Computed values

crystal	symmetry	case	theory	remark	result
silver metaborate (AgBO2)	Cc	(010) facet	the study of adsorption in HSE06+D4 (starting from r²SCAN's structures)	-	adsorption energy of OH by HSE06+D4 1.608 eV
Ti5NbC4	C2/m	neutral C vacancy	DFT (r2SCAN)	-	energy of a vacancy of the most electronegative element 1.36 eV; change of the net moment by a vacancy -0.48 μB
La2IrO6	P21/c	-	DFT (r2SCAN)	-	net moment 0.0 μB per atom
spinel magnesium orthogermanate	-	-	r²SCAN+U+rVV10	-	net moment 0.0 μB per atom
Bi3Te2S2(0001)	R-3m	-	r²SCAN+rVV10	-	work function 4.3 eV
strontium orthoborate (Sr3(BO3)2)	R-3c	(0001) facet	DFT (r2SCAN)	-	surface energy 0.6 J/m²
Ti3Cr2Ge3	P63/mcm	-	DFT (PBEsol)	-	energy of formation -0.5 eV per atom
Ba3Au3Zn2	Cmcm	-	DFT (PBEsol)	-	bulk modulus 40 GPa
PtGeSe	Pca21	-	DFT (r2SCAN)	-	electronic permittivity by r2SCAN 18.81
Ba2Sc2O5	Ima2	-	DFT (r2SCAN)	-	hole self-trapping energy 0.401 eV; depth of the self-trapped hole's level 1.27 eV
zirconium monogermanide (ZrGe)	Cmcm	(111) facet	DFT (r2SCAN)	-	work function 4.1 eV
Zr4BN2(201)	Cmmm	-	DFT (r2SCAN)	on (201), next to B and Zr	barrier to splitting adsorbed H2 in r2SCAN 0.24 eV; transition-state energy for splitting H2 in r2SCAN -0.06 eV; energy of H2's fragments side by side in r2SCAN -1.26 eV
Th3MgBi5	P63/mcm	-	r²SCAN+rVV10	-	bulk modulus 73 GPa
Ag2HgSiTeSe3	Cm	-	a fit to the RPA's screening (on r²SCAN's bands)	-	inverse range of the screening 1.20 Å⁻¹
MnTa2Te6	C2/m	-	r²SCAN+rVV10	-	density 8.12 g/cm³; energy above competing phases 21 meV/atom; cohesive energy 4.27 eV/atom; states at Fermi level 0.42 per eV per atom
LaTeI	Pmmn	-	hybrid DFT (HSE06)	-	volume 49 Å³ per atom